Formula, Case, Theory, Result
pre-reaction complex of the gas-phase protolysis Si(OCH3)4 + HCOOH → Si(OCH3)3(OCHO) + CH3OH, singlet, ωB97X-D3(BJ), d(H–O) for the bond formed by the reaction 1.70 Å; MBO of the H–O bond that forms in the reaction 0.08
the reactant complex of the gas-phase protolysis Hf(CH3O)(OH)3 + H2O → Hf(OH)4 + CH3OH, singlet, ωB97X-D3(BJ), d(H–O) for the bond formed by the reaction 2.19 Å; MBO of the H–O bond that forms in the reaction 0.02
reactant complex of the gas-phase protolysis Ir(acac)(cod) + HN(CH3)2 → Ir(N(CH3)2)(cod) + Hacac, "singlet; Hacac: acetylacetone (enol), acac: acetylacetonate, cod: 1,5-cyclooctadiene", ωB97X-D3(BJ), d(H–O) for the bond formed by the reaction 2.53 Å; MBO of the H–O bond that forms in the reaction 0.00
the transition state of the gas-phase silylation Ti(CH3CH(CH3)O)4 + SiH4 → Ti(CH3CH(CH3)O)3(SiH3) + CH3CH(CH3)OH, singlet path, ωB97X-D3(BJ), d(H–O) of the forming bond 1.15 Å; H–O Mayer bond order (forming bond) 0.47
the gas-phase protolysis RuCl4 + CH3CH(CH3)OH → Ru(CH3CH(CH3)O)Cl3 + HCl, -, ωB97X-D3(BJ), length of the reacting H–O bond in the second reactant 0.96 Å; Mayer bond order of the reacting H-O bond in the second reactant 0.98
reactant complex of the gas-phase reaction MoCp2 + Si(OH)(OSiH3)3 → MoH(OSi(OSiH3)3)Cp2, triplet; second reactant: a molecular model of a lone silanol; surface modeled: silica, ωB97X-D3(BJ), interatomic distance R(H-O) for the bond cleaved during the reaction 0.97 Å; Mayer bond order (MBO) of the H–O bond cleaved during the reaction 0.87; d(Mo–H) for the bond formed by the reaction 2.66 Å; MBO of the Mo–H bond that forms in the reaction 0.06; d(Mo–O) for the bond formed by the reaction 3.59 Å; MBO of the Mo–O bond that forms in the reaction 0.00
TS of the protolysis Nb(CH3O)5(g) + HCl(g) → Nb(CH3O)4Cl(g) + CH3OH(g), singlet path, ωB97X-D3(BJ), d(H–O) of the forming bond 1.12 Å; H–O Mayer bond order (forming bond) 0.54